Ba2PdAu4Ge3 (P-4m2) by r2SCAN meta-GGA → avg. Bader vol. (Ba) 25.0 Å^3, avg. Bader vol. (Pd) 20.3 Å^3, avg. Bader vol. (Au) 24.8 Å^3, avg. Bader vol. (Ge) 19.1 Å^3
GdCuTeS (P21/c) by r2SCAN meta-GGA → avg. Bader vol. (Gd) 17.3 Å^3, avg. Bader vol. (Cu) 14.0 Å^3, avg. Bader vol. (Te) 32.5 Å^3, avg. Bader vol. (S) 24.3 Å^3
ScPd5Ga2 (I4/mmm) by r2SCAN meta-GGA → avg. Bader vol. (Sc) 10.3 Å^3, avg. Bader vol. (Pd) 17.5 Å^3, avg. Bader vol. (Ga) 11.3 Å^3
C18H14FN3O2S2 (P-1) by r2SCAN+rVV10 → avg. Bader vol. (C) 9.5 Å^3, avg. Bader vol. (H) 6.3 Å^3, avg. Bader vol. (O) 15.8 Å^3, avg. Bader vol. (N) 13.3 Å^3, avg. Bader vol. (S) 24.2 Å^3, avg. Bader vol. (F) 16.1 Å^3
C5H7N5O6 (P-1) by r2SCAN+rVV10 → avg. Bader vol. (C) 6.2 Å^3, avg. Bader vol. (H) 2.2 Å^3, avg. Bader vol. (O) 15.8 Å^3, avg. Bader vol. (N) 11.8 Å^3
BaLaMnNbO6 (P1) by r2SCAN+U → avg. Bader vol. (Ba) 21.3 Å^3, avg. Bader vol. (La) 18.7 Å^3, avg. Bader vol. (Mn) 9.6 Å^3, avg. Bader vol. (Nb) 8.8 Å^3, avg. Bader vol. (O) 13.1 Å^3
KScGeBr6 (P-31c) by r2SCAN+rVV10 → avg. Bader vol. (K) 21.9 Å^3, avg. Bader vol. (Sc) 10.4 Å^3, avg. Bader vol. (Ge) 17.3 Å^3, avg. Bader vol. (Br) 40.1 Å^3
ordered ScTe0.5Se0.5 (P-6m2) by r2SCAN meta-GGA → avg. Bader vol. (Sc) 12.2 Å^3, avg. Bader vol. (Te) 36.8 Å^3, avg. Bader vol. (Se) 31.2 Å^3
BaYS2 (R3m) by r2SCAN+rVV10 → avg. Bader vol. (Ba) 27.9 Å^3, avg. Bader vol. (Y) 15.3 Å^3, avg. Bader vol. (S) 30.0 Å^3
Na3Pb2NpSe6 (C2/m) by r2SCAN+rVV10 → avg. Bader vol. (Na) 9.7 Å^3, avg. Bader vol. (Pb) 24.4 Å^3, avg. Bader vol. (Np) 20.1 Å^3, avg. Bader vol. (Se) 36.6 Å^3
Sc3Zr2Ag (P4/mmm) by r2SCAN meta-GGA → avg. Bader vol. (Sc) 14.2 Å^3, avg. Bader vol. (Zr) 32.3 Å^3, avg. Bader vol. (Ag) 27.6 Å^3
Sr2Rh3PdGa4 (P-4m2) by r2SCAN meta-GGA → avg. Bader vol. (Sr) 17.8 Å^3, avg. Bader vol. (Rh) 23.3 Å^3, avg. Bader vol. (Pd) 21.0 Å^3, avg. Bader vol. (Ga) 16.2 Å^3
La4IrS3 (Cmmm) by r2SCAN+rVV10 → avg. Bader vol. (La) 22.2 Å^3, avg. Bader vol. (Ir) 33.1 Å^3, avg. Bader vol. (S) 28.6 Å^3
PtS2 (Pnma) by r2SCAN meta-GGA → avg. Bader vol. (Pt) 16.0 Å^3, avg. Bader vol. (S) 20.0 Å^3
Y3AgAu2 (P4/mmm) by r2SCAN meta-GGA → avg. Bader vol. (Y) 16.1 Å^3, avg. Bader vol. (Ag) 29.6 Å^3, avg. Bader vol. (Au) 30.9 Å^3
TaRu6Ga5 (Cmmm) by r2SCAN meta-GGA → avg. Bader vol. (Ta) 12.1 Å^3, avg. Bader vol. (Ru) 16.4 Å^3, avg. Bader vol. (Ga) 11.1 Å^3
HfNiPdIn (F-43m) by r2SCAN meta-GGA → avg. Bader vol. (Hf) 13.6 Å^3, avg. Bader vol. (Ni) 15.6 Å^3, avg. Bader vol. (Pd) 19.3 Å^3, avg. Bader vol. (In) 17.2 Å^3
Ag2Au4Sb (I4/mmm) by r2SCAN meta-GGA → avg. Bader vol. (Ag) 15.8 Å^3, avg. Bader vol. (Au) 20.2 Å^3, avg. Bader vol. (Sb) 22.5 Å^3
Ra2CuTeO6 (C2/m) by r2SCAN+U → avg. Bader vol. (Ra) 25.5 Å^3, avg. Bader vol. (Cu) 9.4 Å^3, avg. Bader vol. (Te) 8.4 Å^3, avg. Bader vol. (O) 13.3 Å^3
AgSn2SeS3 (R-3m) by r2SCAN+rVV10 → avg. Bader vol. (Ag) 22.3 Å^3, avg. Bader vol. (Sn) 17.0 Å^3, avg. Bader vol. (Se) 31.4 Å^3, avg. Bader vol. (S) 26.3 Å^3
TlCuInF6 (Imma) by r2SCAN+U → avg. Bader vol. (Tl) 32.6 Å^3, avg. Bader vol. (Cu) 8.7 Å^3, avg. Bader vol. (In) 11.2 Å^3, avg. Bader vol. (F) 15.1 Å^3
RbAmPo2 (R-3m) by r2SCAN+rVV10 → avg. Bader vol. (Rb) 30.7 Å^3, avg. Bader vol. (Am) 24.7 Å^3, avg. Bader vol. (Po) 54.7 Å^3
Ba2Zn(BO3)2 (R-3m) by r2SCAN meta-GGA → avg. Bader vol. (Ba) 21.6 Å^3, avg. Bader vol. (Zn) 8.8 Å^3, avg. Bader vol. (B) 1.6 Å^3, avg. Bader vol. (O) 13.7 Å^3
ordered Hf0.75Zr0.25O2 (P-1) by r2SCAN meta-GGA → avg. Bader vol. (Hf) 9.8 Å^3, avg. Bader vol. (Zr) 9.9 Å^3, avg. Bader vol. (O) 12.5 Å^3
LaMg2GeN (Cmcm) by r2SCAN meta-GGA → avg. Bader vol. (La) 22.5 Å^3, avg. Bader vol. (Mg) 6.0 Å^3, avg. Bader vol. (Ge) 40.0 Å^3, avg. Bader vol. (N) 19.9 Å^3
Ba2IrPdN (P4/mmm) by r2SCAN+rVV10 → avg. Bader vol. (Ba) 25.5 Å^3, avg. Bader vol. (Ir) 26.3 Å^3, avg. Bader vol. (Pd) 32.6 Å^3, avg. Bader vol. (N) 11.9 Å^3
Sc9S2 (Cmc21) by r2SCAN meta-GGA → avg. Bader vol. (Sc) 19.8 Å^3, avg. Bader vol. (S) 25.9 Å^3
Sn4AsTe2Se (P2/m) by r2SCAN+rVV10 → avg. Bader vol. (Sn) 24.0 Å^3, avg. Bader vol. (As) 27.9 Å^3, avg. Bader vol. (Te) 35.5 Å^3, avg. Bader vol. (Se) 29.2 Å^3
Sr3La4O9 (R3) by r2SCAN meta-GGA → avg. Bader vol. (Sr) 18.8 Å^3, avg. Bader vol. (La) 19.7 Å^3, avg. Bader vol. (O) 18.1 Å^3
RbNaSnO3 (C2/c) by r2SCAN meta-GGA → avg. Bader vol. (Rb) 24.9 Å^3, avg. Bader vol. (Na) 8.6 Å^3, avg. Bader vol. (Sn) 12.1 Å^3, avg. Bader vol. (O) 17.4 Å^3
Cs2Ce3Br8 (P-1) by r2SCAN+U → avg. Bader vol. (Cs) 39.6 Å^3, avg. Bader vol. (Ce) 25.2 Å^3, avg. Bader vol. (Br) 41.6 Å^3
YCuGeTe3 (Pnma) by r2SCAN+rVV10 → avg. Bader vol. (Y) 16.8 Å^3, avg. Bader vol. (Cu) 14.5 Å^3, avg. Bader vol. (Ge) 22.0 Å^3, avg. Bader vol. (Te) 37.2 Å^3